Computed values

Calculations on interstitial Fe in diamond cubic Si in Fd-3m (in its lowest form at each charge) with DD-r2SCAN yield a relaxation volume for q = +1, EF at the VBM of 4.7 Å3, a defect relaxation volume in charge state +1 at EF = E_CBM of 1.9 Å3, a linear strain dependence of the formation energy under in-plane biaxial tension on (001), defect charge +1, Fermi level pinned at the valence band edge of -36 meV/%, a lowest slope of formation energy vs. tensile strain among defect orientations, uniaxial stress along [110], charge +1, Fermi level at the valence band maximum of -21 meV/% and a max. dE_f/dε over orientations (uniaxial stress ∥ [110], tensile ε > 0, q = +1, EF = E_VBM) of -13 meV/%.

With PBEsol, we obtain for a vacant Ga site adjacent to substitutional Zn on the Ga site (Va_Ga–Zn_Ga) in β-Ga₂O₃ in No. 12 (in the lowest form on its migration path) (remark: the pair may not be bound; a rival form or path lies close; not checked against measurements) a relaxation volume for q = -4, EF at the VBM of 9.3 Å3 and a defect relaxation volume in charge state -4 at EF = E_CBM of -20.0 Å3.

Calculations on substitutional Mn on the Hf site (Mn_Hf) in monoclinic HfO₂ (in its lowest form at each charge) with DD-r2SCAN (remark: not checked against measurements) yield a defect relaxation volume for q = 0 of -5.2 Å3.

Calculations on C in an interstitial position (Cᵢ) in Mo in No. 229 with r²SCAN yield a relaxation volume in a 216-site supercell of 8.8 Å3, a separation between the defect atom and its nearest Mo neighbour of 1.95 Å and a Bader charge of the C defect atom of -1.56 e.

Calculations on substitutional Ru on the Rh site (Ru_Rh) in RhAl in No. 221 with r²SCAN yield a relaxation volume in a 216-site supercell of -0.6 Å3, a separation between the defect atom and its nearest Al neighbour of 2.56 Å and a Bader charge of the Ru defect atom of -2.42 e.

With r²SCAN, we obtain for substitutional Al on the Si site (Al_Si) in NiSi in No. 62 a relaxation volume in a 192-site supercell of 1.6 Å3, a separation between the defect atom and its nearest Ni neighbour of 2.37 Å, an Al defect-atom offset from the site center, Δr of 0.09 Å and a Bader charge of the Al defect atom of 1.99 e.

With PBEsol, we obtain for C in an interstitial position (Cᵢ) in α-quartz GeO₂ in No. 152 (in the lowest form on its migration path) (remark: a rival form or path lies close; not checked against measurements) a defect relaxation volume for q = 0 of 18.8 Å3.

With DD-r2SCAN, we obtain for a vacant P site (Va_P) in cubic InP in No. 216 (in its lowest form at each charge) a relaxation volume for q = +1, EF at the VBM of -8.3 Å3, a defect relaxation volume in charge state +1 at EF = E_CBM of 5.8 Å3, a min. slope of formation energy vs. (001) biaxial tensile strain across orientational variants of the defect, q = +1, EF = VBM of 18 meV/%, a maximum dE_f/dε over defect orientations for biaxial tensile strain in the (001) plane, q = +1, EF at the VBM of 65 meV/%, a lowest slope of formation energy vs. tensile strain among defect orientations, uniaxial stress along [110], charge +1, Fermi level at the valence band maximum of -6 meV/% and a max. dE_f/dε over orientations (uniaxial stress ∥ [110], tensile ε > 0, q = +1, EF = E_VBM) of 70 meV/%.

With r²SCAN, we obtain for substitutional Ar on the Al site (Ar_Al) in CuAl₂ in No. 140 a relaxation volume in a 192-site supercell of 18.1 Å3, a separation between the defect atom and its nearest Al neighbour of 2.84 Å and an Ar defect-atom offset from the site center, Δr of 0.40 Å.

Calculations on a vacant N site adjacent to substitutional B on the Al site (Va_N–B_Al) in wurtzite AlN (in its lowest form at each charge) with DD-r2SCAN (remark: not checked against measurements) yield a defect relaxation volume for q = 0 of -8.4 Å3, a strain derivative of the formation energy in charge state 0 under tensile biaxial strain in the (001) plane of 133 meV/%, a minimum ∂E_form/∂ε over orientations, uniaxial tension along [100] with lateral relaxation, charge state 0 of 4 meV/% and a highest slope of formation energy vs. tensile strain among defect orientations, uniaxial stress along [100], charge 0 of 135 meV/%.

Calculations on Lu on the Al site (Lu_Al) in Al₂Lu in No. 227 with r²SCAN yield a relaxation volume in a 96-site supercell of 16.2 Å3.

With r²SCAN, we obtain for F in an interstitial position (Fᵢ) in CoSi in No. 198 (most stable site, F next to 2 Si and 2 Co) (remark: rough, from a coarse k-mesh) a relaxation volume of 14.4 Å3.

Calculations on a vacant Co site adjacent to substitutional Pd on the Co site (Va_Co–Pd_Co) in CaF2-type CoSi₂ (in the lowest form on its migration path) with r²SCAN (remark: not checked against measurements) yield a relaxation volume of 3.8 Å3.

Calculations on substitutional Cr on the Si site (Cr_Si) in zinc-blende Si₀.₅Ge₀.₅ in No. 216 (an ordered alloy, in its lowest form at each charge) with r²SCAN (remark: not checked against measurements) yield a defect relaxation volume for q = 0 of 3.9 Å3, a strain derivative of the formation energy in charge state 0 under tensile biaxial strain in the (001) plane of -27 meV/% and a formation energy change per unit tensile strain under [110] uniaxial stress, defect charge 0 of -13 meV/%.

Calculations on Sc on Ga's site at the coherent twin boundary on (111) in GaP in F-43m (a rotation twin, charge 0) with r2SCAN (VASP) yield a ΔV_rel at a site remote from the fault plane of 11.3 Å3.

Calculations on substitutional O on the N site adjacent to substitutional Li on the Ga site (O_N–Li_Ga) in wurtzite GaN in No. 186 (in its lowest form at each charge) with HSEsol (remark: not checked against measurements) yield a relaxation volume for q = +1, EF at the VBM of 2.7 Å3, a defect relaxation volume in charge state +1 at EF = E_CBM of 8.6 Å3, a linear strain dependence of the formation energy under in-plane biaxial tension on (001), defect charge +1, Fermi level pinned at the valence band edge of -109 meV/%, a lowest slope of formation energy vs. tensile strain among defect orientations, uniaxial stress along [100], charge +1, Fermi level at the valence band maximum of -59 meV/% and a max. dE_f/dε over orientations (uniaxial stress ∥ [100], tensile ε > 0, q = +1, EF = E_VBM) of -3 meV/%.

Calculations on substitutional N on the O site adjacent to substitutional N on the O site (N_O–N_O) in wurtzite ZnO (in its lowest form at each charge) with DD-r2SCAN (remark: not checked against measurements) yield a relaxation volume for q = -1, EF at the VBM of 0.9 Å3, a defect relaxation volume in charge state -1 at EF = E_CBM of -1.6 Å3, a linear strain dependence of the formation energy under in-plane biaxial tension on (001), defect charge -1, Fermi level pinned at the valence band edge of -29 meV/%, a lowest slope of formation energy vs. tensile strain among defect orientations, uniaxial stress along [100], charge -1, Fermi level at the valence band maximum of -13 meV/% and a max. dE_f/dε over orientations (uniaxial stress ∥ [100], tensile ε > 0, q = -1, EF = E_VBM) of -5 meV/%.

Calculations on Ru on Au's site next to a vacancy of Au in Au in Fm-3m (in the lowest form on its migration path) with PBEsol (remark: a rival form or path lies close; this method missed its lab check) yield a relaxation volume of -10.5 Å3.

With HSE06, we obtain for interstitial H in rhombohedral LaAlO3 in R-3c (in the lowest form on its migration path) (remark: rough, as the host's stress is far from linear; a rival form or path lies close; not checked against measurements) a relaxation volume for q = -1, EF at the VBM of 6.3 Å3 and a defect relaxation volume in charge state -1 at EF = E_CBM of 7.7 Å3.

Calculations on Au in an interstitial position (Auᵢ) in β-Si₃N₄ (in the lowest form on its migration path) with r²SCAN (remark: not checked against measurements) yield a relaxation volume for q = -1, EF at the VBM of 5.5 Å3 and a defect relaxation volume in charge state -1 at EF = E_CBM of 3.2 Å3.

Calculations on substitutional Mg (Mg_Ge) in diamond-cubic Ge in No. 227 (in its lowest form at each charge) with DD-r2SCAN yield a relaxation volume for q = -2, EF at the VBM of 12.1 Å3, a defect relaxation volume in charge state -2 at EF = E_CBM of -3.4 Å3, a linear strain dependence of the formation energy under in-plane biaxial tension on (001), defect charge -2, Fermi level pinned at the valence band edge of -73 meV/% and a formation energy strain slope, uniaxial tension ∥ [110], q = -2, EF − E_VBM = 0 of -36 meV/%.

Calculations on substitutional Sn on the Zr site (Sn_Zr) in monoclinic ZrO₂ in No. 14 (in its lowest form at each charge) with HSE06 (remark: not checked against measurements) yield a relaxation volume for q = -2, EF at the VBM of 13.7 Å3, a defect relaxation volume in charge state -2 at EF = E_CBM of 14.9 Å3, a linear strain dependence of the formation energy under in-plane biaxial tension on (001), defect charge -2, Fermi level pinned at the valence band edge of -285 meV/% and a formation energy strain slope, uniaxial tension ∥ [100], q = -2, EF − E_VBM = 0 of -149 meV/%.

With r²SCAN, we obtain for off-center H_Ir in IrAl in No. 221 a relaxation volume in a 216-site supercell of -3.3 Å3, a separation between the defect atom and its nearest Ir neighbour of 1.64 Å, a H defect-atom offset from the site center, Δr of 1.36 Å and a Bader charge of the H defect atom of -0.43 e.

With r²SCAN, we obtain for substitutional B on the Si site adjacent to substitutional B on the Si site (B_Si–B_Si) in alpha-quartz SiO₂ in No. 154 (in its lowest form at each charge) (remark: not checked against measurements) a relaxation volume for q = -1, EF at the VBM of -25.5 Å3 and a defect relaxation volume in charge state -1 at EF = E_CBM of -40.4 Å3.

With DD-r2SCAN, we obtain for substitutional Li on the Zn site adjacent to substitutional Hf on the In site (Li_Zn–Hf_In) in InGaZnO₄ in No. 10 (with its cations ordered, in its lowest form at each charge) (remark: the pair may not be bound; not checked against measurements) a relaxation volume for q = +2, EF at the VBM of 3.8 Å3 and a defect relaxation volume in charge state +2 at EF = E_CBM of 11.2 Å3.

Calculations on interstitial Nb in Nb3Al in Pm-3n (having pushed one Al off its site) with r²SCAN (remark: the lattice has imaginary phonons in one or more functionals; may depend on the cell's size) yield a relaxation volume in a 216-site supercell of 24.3 Å3, a separation between the defect atom and its nearest Al neighbour of 2.67 Å and a Bader charge of the Nb defect atom of -0.16 e.

Calculations on C in an interstitial position (Cᵢ) in Al₂La in No. 227 with r²SCAN yield a relaxation volume in a 192-site supercell of 8.3 Å3, a separation between the defect atom and its nearest Al neighbour of 2.00 Å and a Bader charge of the C defect atom of -2.77 e.

Calculations on a vacant C site adjacent to substitutional F on the C site (Va_C–F_C) in 4H-SiC (in its lowest form at each charge) with DD-r2SCAN (remark: not checked against measurements) yield a relaxation volume for q = +1, EF at the VBM of 3.1 Å3, a defect relaxation volume in charge state +1 at EF = E_CBM of 3.6 Å3, a linear strain dependence of the formation energy under in-plane biaxial tension on (001), defect charge +1, Fermi level pinned at the valence band edge of 85 meV/%, a lowest slope of formation energy vs. tensile strain among defect orientations, uniaxial stress along [100], charge +1, Fermi level at the valence band maximum of -59 meV/% and a max. dE_f/dε over orientations (uniaxial stress ∥ [100], tensile ε > 0, q = +1, EF = E_VBM) of 219 meV/%.

With RPBE, we obtain for Ge on W's site in W in Im-3m (remark: the same calculation in PBEsol missed its lab check) a relaxation volume of -1.1 Å3, a slope of the defect formation energy versus biaxial strain in the (110) plane (tensile positive) of 24 meV/% and a ∂E_form/∂ε for [100] uniaxial loading with free lateral relaxation, tensile strain positive of 9 meV/%.

Calculations on interstitial Li in cubic BAs in F-43m (in the lowest form on its migration path) with HSE06 (remark: not checked against measurements) yield a relaxation volume for q = +1, EF at the VBM of 7.2 Å3 and a defect relaxation volume in charge state +1 at EF = E_CBM of 6.1 Å3.

Calculations on a vacant Y site (Va_Y) in Al₂Y in No. 227 with r²SCAN yield a relaxation volume in a 96-site supercell of -5.6 Å3.

Calculations on an oxygen–beryllium divacancy (Va_O–Va_Be) in wurtzite BeO in No. 186 (in its lowest form at each charge) with HSE06 (remark: not checked against measurements) yield a defect relaxation volume for q = 0 of 5.2 Å3, a strain derivative of the formation energy in charge state 0 under tensile biaxial strain in the (001) plane of -126 meV/%, a minimum ∂E_form/∂ε over orientations, uniaxial tension along [100] with lateral relaxation, charge state 0 of -70 meV/% and a highest slope of formation energy vs. tensile strain among defect orientations, uniaxial stress along [100], charge 0 of -36 meV/%.